MgMnF6 (R-3): theory against experiment

### Density
| source | value | notes |
|---|---|---|
| r2SCAN+rVV10 | 3.56 g/cm³ | calculated |
| r²SCAN | 3.43 g/cm³ | calculated |
| r2SCAN+U | 3.43 g/cm³ | calculated |
| experiment | 3.39 g/cm³ | LiSbF6 type, X-ray density |